Computed values

V2AlC MAX phase [P63/mmc], at 300 K by r²SCAN => ω at 50% κph accumulation 212 cm^-1, ω at 90% κph accumulation 285 cm^-1
Zr2Ni2AlBi [I-42d] by r²SCAN (remark: signs depend on the cell's orientation) => piezoelectric stress coefficient e14 -0.06 C/m2, piezoelectric stress coefficient e36 -0.01 C/m2
orthorhombic MnSnS3 [No. 62], at 300 K by r2SCAN+rVV10 => ω at 50% κph accumulation 69 cm^-1, ω at 90% κph accumulation 180 cm^-1
orthorhombic BaMnO2Br [No. 63], at 300 K by r2SCAN+U => lattice component of thermal conductivity (κl) 4.9 W/(m·K), lattice thermal conductivity without isotope scattering 5.0 W/(m·K), lattice contribution to the thermal conductivity with 100 nm grains 4.1 W/(m·K), phonon thermal diffusivity Dph 3.1 mm²/s, ρc_v 1.58 MJ/(m³ K), heat-capacity-weighted anharmonic linewidth (% of frequency) 1.7